Computed values

Q: What does HSE06-D3(BJ)//r2SCAN+rVV10 give for the reaction O-H* + HfCp2Cl2 → O-Hf(C5H5)Cl2* + CpH (HfCp2Cl2 = dichlorobis(cyclopentadienyl)hafnium) on β-Si3N4(0001) with 6.0 OH and 6.0 NH per nm² (1.50 nm² cell) (remark: r2SCAN+rVV10 missed its lab check on barriers; the slab has a lower form)?
A: The activation barrier from the adsorbed state is 1.71 eV and the ETS relative to the separated reactants is 0.83 eV.

Task: estimate the HSE06-D3(BJ)//r2SCAN+rVV10 result for the reaction B2H6(g) → BH3* + BH3(g) (dissociative adsorption) at the two atoms of one dimer (bare Ge and bare Ge) on otherwise hydrogen-covered Si0.75Ge0.25(001)-(2×1) surface, epitaxially strained to the Si lattice parameter (−1.0%) (surface cell area 2.36 nm²) (remark: r2SCAN+rVV10 missed its lab check on barriers; one random arrangement of the alloy; the products lie above the transition state; the saddle covers only part of the step).
Answer: activation energy from the adsorbed state 0.44 eV, ETS relative to separated reactants 0.07 eV and overall energy barrier including desorption (largest rise from any state to a later one) 0.92 eV

Task: estimate the r2SCAN+rVV10 result for the reaction Br* + H* → HBr(g) (recombinative desorption) at two neighbouring rebonded atoms at a step's foot (Si-Br and Si-H) on otherwise hydrogen-terminated Si(001) 2x1 surface with rebonded SB-type steps (surface cell area 4.73 nm²) (remark: this method missed its lab check on barriers; no saddle was found).
Answer: E_act 3.25 eV

Q: What does rev-vdW-DF2//r2SCAN+rVV10 give for the reaction MoCl5 → MoCl4* + Cl* at a full inhibitor layer of aniline (bound by aniline → C6H6N* + ½ H2; 2.0 per nm²), less one molecule per cell, on bare Co(0001) (1.47 nm² cell) (remark: not checked against measurements; an unconfirmed saddle; its electronic state is in doubt)?
A: The activation barrier from the adsorbed state is -0.12 eV.

Task: estimate the RPBE//r2SCAN+rVV10 result for the etch step (*Ge)(*GeH)(*Si)Si(OH) + H2O(g) + H2O(g) → (*GeH)(*Si)Si(OH)2 + *GeH + H2O(g) (H2O breaking the Si-Ge back bond, with a second H2O as the proton's relay) on H-covered Si0.5Ge0.5(100) surface (2×1, 1 H on each dimer atom) (initial d(Si–O) = 1.66 Å, d(Si–Si) = 2.36 Å, d(Si–Ge) = 2.40 and 2.47 Å at the reacting Si, 2.40 Å bond cleaved, 1.22 nm² supercell) (remark: r2SCAN+rVV10 missed its lab check on barriers; one random arrangement of the alloy).
Answer: activation energy from the adsorbed state 1.76 eV, TS energy relative to isolated reactants 1.54 eV and reverse activation energy relative to the adsorbed products 1.16 eV

Task: estimate the rev-vdW-DF2//r2SCAN+rVV10 result for the reaction [C2H3O2]* + MoOCl4 → Cl* + [C2H3O2]MoOCl3* at a full inhibitor layer of acetic acid (bound by AcOH → C2H3O2* + ½ H2; 7.4 per nm²) on clean W(110) (1.48 nm² surface unit cell) (remark: not checked against measurements; from a constrained structure, not a true saddle; its electronic state is in doubt; the adsorbed precursor is ionized, so this holds only at about one per cell).
Answer: activation barrier from the adsorbed state 4.34 eV

Q: What does rev-vdW-DF2//r2SCAN+rVV10 give for the reaction [C2H5O]* + MoCl5 → Cl* + [C2H5O]MoCl4 at a full inhibitor layer of ethanol (bound by EtOH + OH* → C2H5O* + H2O; 5.6 per nm²) on Cu2O(100) with bridging OH at an areal density of 5.6/nm², standing in for copper's native oxide (1.43 nm² surface unit cell) (remark: not checked against measurements; from a constrained structure, not a true saddle; the adsorbed precursor is ionized, so this holds only at about one per cell)?
A: The activation barrier from the adsorbed state is 1.13 eV.

Task: estimate the HSE06-D3(BJ)//r2SCAN+rVV10 result for the ligand transfer F* + BCl3 → Cl* + BFCl2, which hands Cl to a top Hf atom (originally bonded to 5 F and 3 O; already with 1 Cl in place of as many F) on fluorinated monoclinic HfO2(-111) surface at a F coverage of 18.3 nm⁻² (surface unit cell of 1.31 nm²) (remark: r2SCAN+rVV10 missed its lab check on barriers; a lower path may exist; a surface atom is also pulled from its site; the starting surface has a lower form; the surface is metastable, as it has a lower form).
Answer: activation energy from the adsorbed state 0.90 eV, transition state energy with respect to the separated reactants 0.40 eV, reverse activation energy from the adsorbed products 0.97 eV and overall barrier including desorption (largest rise from any state to a later one) 0.90 eV

Q: What does ωB97M-V//r2SCAN+rVV10 give for the reaction OH* + MeSO3H → O3SMe* + H2O (surface group's replacement) on hydroxylated MgO(111) with 13.1 bridging OH per nm² (surface cell area 0.91 nm²) (remark: not checked against measurements; a higher saddle may lie on the way; a lower path may exist; the saddle covers only a later part of the step; the saddle may be that of another motion)?
A: The E_act, measured from the start of the reaction coordinate is 0.98 eV, the ETS relative to separated reactants is -0.64 eV and the reverse activation energy from an intermediate is 1.13 eV.

Task: estimate the ωB97M-V//r2SCAN+rVV10 result for the reaction BuCCH → C6H10(HO)* (in which the surface's Si-O bond parts, with what it took from the surface in brackets; BuCCH = 1-hexyne) on amorphous SiO2 with 4.1 OH/nm² (1.45 nm² surface unit cell) (remark: r2SCAN+rVV10 missed its lab check on barriers; one patch of a glass that a learned potential made; the slab has a lower form).
Answer: activation barrier from the adsorbed state 2.58 eV and ETS relative to the separated reactants 1.61 eV

Q: What does optB88-vdW//r2SCAN+rVV10 give for the reaction MoOCl4 → MoOCl3* + Cl* on bare amorphous Al2O3 (1.11 nm² cell) (remark: r2SCAN+rVV10 missed its lab check on barriers; one patch of a glass that a learned potential made; the adsorbed molecule has a nearly broken bond)?
A: The activation barrier from the adsorbed state is 0.82 eV.

Q: What does PBE0-D3(BJ) on r2SCAN+rVV10 geometries give for the reaction Si-CH3 + NH3 → Si-NH2 + CH4 of one molecule with one Si-CH3 bond in hydrogenated amorphous silicon carbonitride (SiCN:H) with 39% H (modelled as Si36N22C28H54) (mean over 3 typical bonds) (remark: barely checked against measurements; the glass is a bond-switching model; probably about 0.2 eV too low, to judge by coupled cluster on molecules; at some sites it includes the molecule's move from another atom, where it may react more easily)?
A: The Ea (from the molecule's lowest state next to the bond) is 1.40 eV.

Q: What does RPBE//r2SCAN+rVV10 give for the reaction SiH2Cl2(g) → SiH2Cl* + Cl* (dissociative adsorption; SiH2Cl goes to the As atom and Cl to the Si atom) at the two atoms of one dimer (bare Si and bare As) on Si(001)-(2×1):H surface, apart from the reacting sites (surface cell area 2.36 nm²) (remark: r2SCAN+rVV10 missed its lab check on barriers; a barrierless path may exist; a lower path may exist)?
A: The activation energy from the adsorbed state is 0.89 eV, the ETS relative to separated reactants is 1.17 eV, the activation energy of the reverse reaction is 0.73 eV and the maximum uphill energy along the reaction pathway, from any state to any later one is 1.17 eV.

Q: What does rev-vdW-DF2//r2SCAN+rVV10 give for the reaction N-H* + HfCp2Me2 → N-Hf(C5H5)Me2* + CpH (HfCp2Me2 = bis(cyclopentadienyl)dimethylhafnium) on AlN(0001), with NH2 on three in four of the top Al atoms and NH3 on the rest (1.00 nm² cell) (remark: r2SCAN+rVV10 missed its lab check on barriers; crowded by its periodic images; the polar slab has an unscreened field)?
A: The activation barrier from the adsorbed state is 2.55 eV and the ETS relative to the separated reactants is 1.96 eV.

Q: What does rev-vdW-DF2//r2SCAN+rVV10 give for the reaction O-H* + HfCp2Me2 → O-Hf(C5H5)Me2* + CpH (HfCp2Me2 = bis(cyclopentadienyl)dimethylhafnium) on TiN(111) terminated by a full O overlayer where the next N plane would sit, with one H per three O (0.93 nm² surface unit cell) (remark: r2SCAN+rVV10 missed its lab check on barriers; a lower path may exist; a structure isn't fully relaxed; crowded by its periodic images; the path was followed in a higher electronic state; the saddle may be that of another motion)?
A: The activation barrier from the adsorbed state is 1.69 eV and the ETS relative to the separated reactants is 0.83 eV.

Task: estimate the HSE06-D3(BJ)//r2SCAN+rVV10 result for the reaction P (adatom) + Si (top layer) → P (top layer) + Si (adatom) (an adatom's exchange into the top layer) on bare Si(001)-(2×1) surface, biaxial strain −1.5% (surface cell area 2.29 nm²) (remark: not checked against measurements; its electronic state is in doubt).
Answer: E_act 1.05 eV and activation energy of the reverse reaction 0.86 eV

Task: estimate the HSE06-D3(BJ)//r2SCAN+rVV10 result for the ligand transfer F* + SiCl2(CH3)2 → Cl* + SiFCl(CH3)2, which hands Cl to a top Al atom (originally bonded to 5 F) on α-AlF3(01-12), five-coordinated site (surface unit cell of 1.92 nm²) (remark: r2SCAN+rVV10 missed its lab check on barriers).
Answer: activation energy from the adsorbed state 0.38 eV, transition state energy with respect to the separated reactants -0.58 eV and reverse activation energy from the adsorbed products 0.46 eV

Task: estimate the r2SCAN+rVV10 result for the reaction Ti-O + H2 → Ti-H + H-O of one molecule with one Ti-O bond in TiO2 glass (one representative bond of length 2.22 Å between the attacked Ti (bound to 6 O) and the departing O (bound to 4 Ti, at 101°, 109° and 141° to the bond)) (remark: barely checked against measurements; a learned potential made the glass; other bonds change too; probably about 0.2 eV too low, to judge by coupled cluster on molecules; the search is unsure in glasses with a metal; reducing the cations instead may be far more favourable).
Answer: Ea (from the molecule's lowest state next to the bond) 1.81 eV

Task: estimate the HSE06-D3(BJ)//r2SCAN+rVV10 result for the reaction NH2* + H* → NH3(g) (recombinative desorption) at two neighbouring top atoms (Sc-NH2 and Ga-H) on otherwise H-covered GaN(0001) (H on three top atoms in four, 1.05 nm² cell) (remark: r2SCAN+rVV10 missed its lab check on barriers; the surface rearranged as it relaxed).
Answer: E_act 2.27 eV, reverse activation energy from the adsorbed products 0.67 eV and overall energy barrier including desorption (largest rise from any state to a later one) 3.20 eV

Task: estimate the PBE0-D3(BJ) on r2SCAN+rVV10 geometries result for the reaction Si-O + H2O → Si-OH + H-O of one molecule with one Si-O bond in amorphous SiOₓ with x = 1.75 (modelled as Si40O70) (at the bond with the lowest transition state found) (remark: barely checked against measurements; the glass is a bond-switching model; probably about 0.2 eV too low, to judge by coupled cluster on molecules).
Answer: Ea (from the molecule's lowest state next to the bond) 0.84 eV

Task: estimate the rev-vdW-DF2 on r2SCAN+rVV10 geometries result for the reaction Si-O + H2O → Si-OH + H-O of one molecule with one Si-O bond in Al2SiO5 glass (at one 1.61 Å bond chosen for a low-energy saddle point, where the Si under attack has 4 O neighbours and the leaving O has 1 Si and 1 Al, its other bond lying at 122° to this one) (remark: barely checked against measurements; a learned potential made the glass; other bonds change too; probably about 0.2 eV too low, to judge by coupled cluster on molecules; the search is unsure in glasses with a metal; includes the molecule's move from another atom, where it may react more easily; the attacked bond doesn't fully break).
Answer: Ea (from the molecule's lowest state next to the bond) 0.51 eV

Q: What does r2SCAN+rVV10 give for the reaction O-H* + HfCl4 → O-HfCl3* + HCl on SiC (4H polytype, (0001) surface, one OH bound to each top Si) (0.98 nm² surface unit cell) (remark: this method missed its lab check on barriers; an unconfirmed saddle; on the hexagonally stacked one of this polytype's two terraces)?
A: The activation barrier from the adsorbed state is 0.29 eV and the ETS relative to the separated reactants is -0.83 eV.

Q: What does rev-vdW-DF2//r2SCAN+rVV10 give for the reaction Zn (adatom) + Al (top layer) → Zn (top layer) + Al (adatom) (an adatom's exchange into the top layer) on clean AlN(10-10) (1.23 nm² cell) (remark: not checked against measurements)?
A: The E_act is 2.26 eV and the activation energy of the reverse reaction is 0.65 eV.

Q: What does r2SCAN+rVV10 give for the etch step (*Ge)3GeF + HCl(g) → (*Ge)2GeClF + *GeH (HCl breaking the Ge-Ge back bond) on H-terminated Ge(111) (one H per surface Ge atom) (1.25 nm² supercell) (remark: this method missed its lab check on barriers)?
A: The activation energy from the adsorbed state is 1.80 eV, the TS energy relative to isolated reactants is 1.47 eV and the reverse barrier height is 1.36 eV.